Computed values

* Ba3In2GeSi (space group Imm2): HSE06 calculated VBM–CBM gap 0.00 eV
* Mn2Cr(PO4)3 (space group #15): HSE06 calculated VBM–CBM gap 2.55 eV